First-principles data

1. α-cristobalite SiO2(101) with 2.4 OSiMe3 and 2.4 OH per nm², F atom (bonded to Hf; one of 4 alike) of intact adsorbed HfF4, coverage 0.61 per nm²: PBEsol ΔSCF on r²SCAN+rVV10 geometries (remark: its lab check passed, but had no case like this; one of several forms of this termination) binding energy Eb of the fluorine 1s level with respect to the vacuum level of the surface without adsorbates (calibrated to one measured line) 690.16 eV
2. 4H-SiC, aluminum at the silicon position, 4H, charge state 0, S = 1/2, Si(h) site, approx. C1 symmetry: DD-PBE0 on HSE06 geometries (remark: the cell is far too small for this state; sensitive to the k-mesh) total net spin on aluminum atoms 0.01 electrons, total net spin on carbon atoms 0.95 electrons, total net spin on silicon atoms 0.04 electrons
3. Si2ON2 (Cmc2_1), carbon at the nitrogen position: HSE06 hybrid DFT (remark: the carriers may be the host's own; a charge may not be stable; the host's gap may be too narrow; not checked against measurements) transition level ε(+/0) measured from the VBM 0.15 eV, transition level ε(+/0) measured down from the CBM 6.45 eV
4. amorphous Ta2O5 film surface with an areal OH density of 4.7/nm², reaction O-H* + MoO2Cl2 → O-MoOCl2(OH)*, A = 1.27 nm² per cell: rev-vdW-DF2//r²SCAN+rVV10 (remark: r2SCAN+rVV10 missed its lab check on barriers; a lower path may exist; a proton moves first, over the path's highest saddle; includes a surface proton's move; one patch of a glass that a learned potential made; other bonds change too; the slab has a lower form) ΔE‡ (from the adsorbed state) 0.11 eV
5. two-atom system of uncharged N and Ni in free space, unrestricted formalism, lowest electronic state obtained: scalar-relativistic CCSD(T) (remark: unlike r2SCAN's) difference between the numbers of majority- and minority-spin electrons at 1.3 Å 1, difference between the numbers of majority- and minority-spin electrons at 1.4 Å 1
6. low-density amorphous InGaZnO4 (5.24 g/cm³), 10 O atoms (those within 4 Å of the defect) at an O vacancy (charge 0; the missing O was bonded to 1 In and 3 Zn; nearest metals Zn at 1.8 Å, In at 1.9 Å, Zn at 2.3 Å and Zn at 2.7 Å): r2SCAN meta-GGA (remark: not checked against measurements; a learned potential made the glass) mean O 1s binding energy shift in the initial-state approximation, relative to the same atoms without the defect 0.05 eV
7. two-atom system of uncharged Li and C in free space, pair energy minus the sum of the isolated-atom energies, lowest state found: scalar-relativistic Hartree-Fock (remark: not checked against measurements) interatomic potential at 0.6 Å 37.94 eV, interatomic potential at 0.7 Å 24.97 eV, interatomic potential at 0.8 Å 17.43 eV, interatomic potential at 0.9 Å 12.43 eV, interatomic potential at 1 Å 8.804 eV, interatomic potential at 1.1 Å 6.128 eV
8. gaseous GaBr, name: gallium monobromide: binary-encounter-Bethe (BEB) theory on Hartree-Fock orbitals with an ωB97M-V threshold (remark: not checked against measurements) electron-impact total ionization cross section (TICS) at 10 eV 0.0719 Å², electron-impact total ionization cross section (TICS) at 12 eV 0.738 Å², electron-impact total ionization cross section (TICS) at 15 eV 2.14 Å², electron-impact total ionization cross section (TICS) at 20 eV 4.12 Å², electron-impact total ionization cross section (TICS) at 30 eV 6.18 Å², electron-impact total ionization cross section (TICS) at 50 eV 7.46 Å²
9. gaseous Si(CH2tBu)(OMe)3, name: trimethoxy(neopentyl)silane: binary-encounter-Bethe (BEB) theory on Hartree-Fock orbitals with an ωB97M-V threshold (remark: not checked against measurements) maximum total EI cross section 27.9 Å², electron energy at the ionization cross section maximum 81 eV
10. removal of one neutral oxygen atom from SO2F⁺ in vacuum to leave SOF⁺: ωB97M-V//ωB97X-D3(BJ) (remark: not checked against measurements) ΔE_diss(0 K) 2.70 eV
11. α-Al2O3 (R-3c), K on Al's site, charge -2, K relaxed off the site, no free-carrier scattering, 1e20 defects/cm³, averaged over directions: HSE06 (partly with r²SCAN force constants) + T-matrix and Boltzmann transport (remark: the same calculation in r2SCAN missed its lab check on dopants that give free carriers; the defect's scattering is probably a little low) phonon thermal conductivity at 300 K with defect-induced force-constant changes but no mass difference 28.9 W/m·K
12. amorphous In-Zn-O with In:Zn = 1:5, O atom (bonded to 1 In and 2 Zn; to 1 In and 3 Zn without the defect; 3.56 Å from the defect) at an O vacancy holding two H (charge 0; as two H on metals; the missing O was bonded to 3 In; nearest metals In at 2.0 Å, In at 2.3 Å, In at 2.8 Å, Zn at 3.5 Å and Zn at 3.6 Å): LAK on r²SCAN geometries (remark: such values missed their lab check; a learned potential made the glass) ¹⁷O quadrupole coupling C_Q (eQV_zz/h) 3.82 MHz